## YbRhB<sub>4</sub> (Pbam)
r2SCAN results
interband ε2 (3 eV): 14
interband ε2 (5 eV): 6.9

## Ag<sub>2</sub>SO<sub>3</sub> (P2<sub>1</sub>/c)
r2SCAN results
hole mass (at 11° from c): 1.2 m_e
hole mass (along b): 2.1 m_e
hole mass (at 11° from the normal to the bc plane): 3.4 m_e

## Cs<sub>5</sub>NbS<sub>4</sub>F<sub>2</sub> (Amm2)
r²SCAN+rVV10 shifted to the HSE06 gap results
refractive index at 589 nm (along a): 1.93
refractive index at 589 nm (along b): 1.92
refractive index at 589 nm (along c): 1.93

## Bi<sub>5</sub>MnFe<sub>4</sub>O<sub>15</sub> (P1)
r²SCAN+U results
nearest neighbours (Mn–O): 1.91 Å
nearest neighbours (Fe–O): 1.93 Å
nearest neighbours (Bi–O): 2.22 Å